Computed values

Ta<sub>2</sub>LaSrO<sub>3</sub>N<sub>3</sub> (P1), CB electrons / HSE06 + spin-orbit coupling / thermopower at 900 K for a doping level of 1e+18 cm⁻³: -638 μV/K / thermopower at 900 K for a doping level of 1e+19 cm⁻³: -441 μV/K / thermopower at 900 K for a doping level of 1e+20 cm⁻³: -252 μV/K / thermopower at 900 K for a doping level of 1e+21 cm⁻³: -106 μV/K
KLiPO<sub>3</sub>F·H<sub>2</sub>O (P2<sub>1</sub>/c), CB electrons / HSE06 + spin-orbit coupling / thermopower at 900 K for a doping level of 1e+18 cm⁻³: -557 μV/K / thermopower at 900 K for a doping level of 1e+19 cm⁻³: -360 μV/K / thermopower at 900 K for a doping level of 1e+20 cm⁻³: -173 μV/K
InAsS<sub>4</sub> (I-4), valence-band holes / HSE06 + spin-orbit coupling / thermopower at 900 K for a doping level of 1e+18 cm⁻³: 803 μV/K / thermopower at 900 K for a doping level of 1e+19 cm⁻³: 605 μV/K / thermopower at 900 K for a doping level of 1e+20 cm⁻³: 408 μV/K / thermopower at 900 K for a doping level of 1e+21 cm⁻³: 218 μV/K
LiTiO<sub>5</sub>P (Pnma), CB electrons / HSE06 + spin-orbit coupling (remark: The electrons are so heavy that they may hop rather than move in bands, which the calculation assumes) / thermopower at 900 K for a doping level of 1e+18 cm⁻³: -890 μV/K / thermopower at 900 K for a doping level of 1e+19 cm⁻³: -692 μV/K / thermopower at 900 K for a doping level of 1e+20 cm⁻³: -494 μV/K / thermopower at 900 K for a doping level of 1e+21 cm⁻³: -296 μV/K